First-principles data

Formula; Space group; Case; Method; Nearest-neighbour Mo–N distance, charge state -1 [Å]; off-centre displacement of the Mo atom at charge -1 [Å]; Nearest-neighbour Mo–N distance, charge state -2 [Å]; off-centre displacement of the Mo atom at charge -2 [Å]; Nearest-neighbour Mo–N distance, charge state -3 [Å]; off-centre displacement of the Mo atom at charge -3 [Å]
Si2CN4; Aea2; Mo on Si's site; HSE06 hybrid DFT; 2.03; 0.43; 2.00; 0.73; 1.73; 1.03